Calculated properties

Ge39Se53S8 glass; r2SCAN with HSE06's shift (remark: a learned potential made the glass; this method failed a lab check: Tauc gap, between like materials); calculated Tauc band gap: 1.458 eV
Ge36As30Se34 glass; r2SCAN with HSE06's shift (remark: a learned potential made the glass; this method failed a lab check: Tauc gap, between like materials); calculated Tauc band gap: 0.868 eV
As15Ge14Se51Te20 glass; r2SCAN with HSE06's shift (remark: a learned potential made the glass; this method failed a lab check: Tauc gap, between like materials); calculated Tauc band gap: 1.240 eV
80.2HfO2-19.8Sc2O3 glass (mol%); r2SCAN with HSE06's shift (remark: a learned potential made the glass); calculated Tauc band gap: 5.433 eV; index of refraction (n) for 633 nm light: 2.095
51HfO2-38MgO-11SiO2 glass (mol%); r2SCAN with HSE06's shift (remark: a learned potential made the glass); calculated Tauc band gap: 5.737 eV; index of refraction (n) for 633 nm light: 1.897
74.7HfO2-14.9Ta2O5-10.3SiO2 glass (mol%); r2SCAN with HSE06's shift (remark: a learned potential made the glass); calculated Tauc band gap: 4.986 eV; index of refraction (n) for 633 nm light: 2.030
amorphous Al67Li33 oxide; r2SCAN with HSE06's shift (remark: a learned potential made the glass); calculated Tauc band gap: 5.519 eV; index of refraction (n) for 633 nm light: 1.627
73.4SiO2-18.3Al2O3-8.3GeO2 glass (mol%); r2SCAN with HSE06's shift (remark: a learned potential made the glass); calculated Tauc band gap: 5.502 eV; index of refraction (n) for 633 nm light: 1.531
a-Si22.5Ca21.6O34.1N21.8; r2SCAN with HSE06's shift (remark: a learned potential made the glass); calculated Tauc band gap: 4.718 eV; index of refraction (n) for 633 nm light: 1.836
Hf0.45Zr0.23Si0.18Al0.14O1.333N0.398 glass; r2SCAN with HSE06's shift (remark: a learned potential made the glass); calculated Tauc band gap: 3.904 eV; index of refraction (n) for 633 nm light: 2.143
amorphous Al74Hf13Mg13 oxide; r2SCAN with HSE06's shift (remark: a learned potential made the glass); calculated Tauc band gap: 5.912 eV; index of refraction (n) for 633 nm light: 1.747
Ge8Si8Se75Te9 glass; r2SCAN with HSE06's shift (remark: a learned potential made the glass; this method failed a lab check: Tauc gap, between like materials); calculated Tauc band gap: 1.440 eV